| Formula | Space group | System | Functional | Remark | Result |
|---|---|---|---|---|---|
| Mo<sub>2</sub>VCsO<sub>8</sub>(10-10) slab | P-3m1, #164 | 4.9 Å thick film | DFT (PBEsol) | - | net spin moment 0.17 μ_B/atom |
| InZnAsSe(11-20) slab | R3m, #160 | 12.5 Å thick film | DFT-LDA | - | computed E<sub>gap</sub> 1.02 eV |
| AlIn<sub>5</sub>As<sub>4</sub>Sb<sub>2</sub> | P1, #1 | bismuth-on-antimony substitution (next to 1 Al and 3 In), 1-in-4 replacement | r2SCAN meta-GGA | - | lattice parameter a 4.373 angstrom; b-axis lattice constant 7.218 angstrom; unit-cell edge length c 11.58 angstrom; average nearest-neighbor distance at the 4-coordinate dopant site 2.814 angstrom; lattice volume change on a per-atom basis 0.925 % |
| AgAuZr<sub>2</sub>(1 0 0) slab | I4/mmm, #139 | 8.5 Å thick film | mTASK | doubtful | density of states within about 0.2 eV of the Fermi energy 0.994 states/eV per atom |
| Ru2CuAl3 | P4/nmm | (100) surface, 4.2 Å film | HSE12s | - | work function 4.53 eV |
| Y<sub>2</sub>Ir<sub>2</sub>O<sub>7</sub> (yttrium iridate) | Fd-3m, #227 | chlorine-on-oxygen substitution (next to 2 Ir), 1-in-28 replacement | TM | - | density of states within about 0.4 eV of the Fermi energy 0.424 states/eV per atom |
| SnZnTi<sub>2</sub> | I4/mmm, #139 | - | PBEsol+DMFT | - | maximum long-time d-shell magnetic moment in the paramagnetic phase 0.335 Bohr magnetons; largest instantaneous d-electron local moment 1.703 Bohr magnetons; quasi-particle mass in units of the bare band mass 1.368 |
| Hf<sub>4</sub>SbAsP<sub>2</sub>(11-20) slab | P-6m2, #187 | 7.4 Å thick film | DFT (PBEsol) | - | density of states within about 0.2 eV of the Fermi energy 0.579 states/eV per atom |
| RhCsSe<sub>2</sub>(11-20) slab | P-3m1, #164 | 7.7 Å thick film | HISS | - | computed E<sub>gap</sub> 1.59 eV |
| TaFeIr6 | Pmma | - | DFT (PBEsol) | not the ground state | heat of formation -0.34 eV atom⁻¹ |
| Ta2WMoO11 | R3m | - | optB88-vdW | - | volume 15.4 Å³/atom |
| SrIn<sub>2</sub>O<sub>4</sub> (strontium indate) | Fd-3m, #227 | sulfur-on-oxygen substitution, 1-in-16 replacement | DFT (PBEsol) | - | substitution energy 2.05 eV |
| AuRbSe(1 0 0) slab | Cmcm, #63 | 6.8 Å thick film | DFT-LDA | doubtful: it includes the strain energy of another functional's geometry | E<sub>surf</sub> 0.29 J m⁻² |
| Rh3GeBi2 | Cm | Pb substituting for Bi, 1 in 12 | AM05 | - | density of states within about 0.4 eV of the Fermi energy 0.545 states/eV per atom |
| Bi<sub>4</sub>Au<sub>2</sub>Ba | P4<sub>2</sub>/mnm, #136 | magnesium-on-bismuth substitution, doped with 12.5% magnesium | DFT (PBEsol) | - | density of states within about 0.4 eV of the Fermi energy 0.442 states/eV per atom |
| PtSr<sub>2</sub>H<sub>6</sub>(1 1 0) slab | Cmce, #64 | 7.7 Å thick film | r2SCAN meta-GGA | - | computed E<sub>gap</sub> 2.35 eV |